- CuHf2 in P4/mmm, tetragonal: DFT-PBEsol c-axis resistivity–mean free path product 17.45 10⁻¹⁶ Ω m²
- Au4Li in I4/mmm, on the lattice of Au4Cu: DFT-PBEsol c-axis resistivity–mean free path product 10.98 10⁻¹⁶ Ω m²